DFT results

Fe5Ga (space group #65), biaxial ε∥ = +1.6%, (001) plane
functional: PBEsol+DMFT
largest local d moment surviving at long times in the paramagnet: 2.273 Bohr magnetons
maximum short-time (τ = 0) d-shell moment: 2.590 Bohr magnetons

anti-CdI2-type Ti2O
functional: PBEsol+DMFT
largest local d moment surviving at long times in the paramagnet: 0.055 Bohr magnetons
maximum short-time (τ = 0) d-shell moment: 1.575 Bohr magnetons
quasiparticle mass renormalisation: 1.223

VIr3 (space group #221)
functional: PBEsol+DMFT
largest local d moment surviving at long times in the paramagnet: 0.147 Bohr magnetons
maximum short-time (τ = 0) d-shell moment: 1.819 Bohr magnetons
quasiparticle mass renormalisation: 1.095

PtNi3Si2 (space group #99)
functional: PBEsol+DMFT
largest local d moment surviving at long times in the paramagnet: 0.028 Bohr magnetons
maximum short-time (τ = 0) d-shell moment: 0.979 Bohr magnetons
quasiparticle mass renormalisation: 1.150

HfRh2Cu (space group #123)
functional: PBEsol+DMFT
largest local d moment surviving at long times in the paramagnet: 0.100 Bohr magnetons
maximum short-time (τ = 0) d-shell moment: 1.183 Bohr magnetons
quasiparticle mass renormalisation: 1.118

LaCoAgSi2 (space group #22)
functional: PBEsol+DMFT
largest local d moment surviving at long times in the paramagnet: 0.942 Bohr magnetons
maximum short-time (τ = 0) d-shell moment: 1.590 Bohr magnetons
quasiparticle mass renormalisation: 2.325

CoAuSn4 (space group #123)
functional: PBEsol+DMFT
largest local d moment surviving at long times in the paramagnet: 0.155 Bohr magnetons
maximum short-time (τ = 0) d-shell moment: 1.363 Bohr magnetons
quasiparticle mass renormalisation: 1.196

BaNiSn2 (space group #166), lattice parameters set to BaPdSn2 values
functional: PBEsol+DMFT
largest local d moment surviving at long times in the paramagnet: 0.060 Bohr magnetons
maximum short-time (τ = 0) d-shell moment: 0.942 Bohr magnetons
quasiparticle mass renormalisation: 1.130

YTiAu2Ge2 (space group #156), lattice parameters set to YScAu2Ge2 values
functional: PBEsol+DMFT
largest local d moment surviving at long times in the paramagnet: 0.782 Bohr magnetons
maximum short-time (τ = 0) d-shell moment: 1.780 Bohr magnetons
quasiparticle mass renormalisation: 1.582

BaRuCoAs2 (space group I-4m2)
functional: PBEsol+DMFT
largest local d moment surviving at long times in the paramagnet: 0.075 Bohr magnetons
maximum short-time (τ = 0) d-shell moment: 1.474 Bohr magnetons
quasiparticle mass renormalisation: 1.169

TaCoGe (space group F-43m)
functional: PBEsol+DMFT
largest local d moment surviving at long times in the paramagnet: 0.023 Bohr magnetons
maximum short-time (τ = 0) d-shell moment: 1.372 Bohr magnetons

FeIr2Mg3 (space group #123)
functional: PBEsol+DMFT
remark: not the ground state
largest local d moment surviving at long times in the paramagnet: 2.597 Bohr magnetons
maximum short-time (τ = 0) d-shell moment: 2.714 Bohr magnetons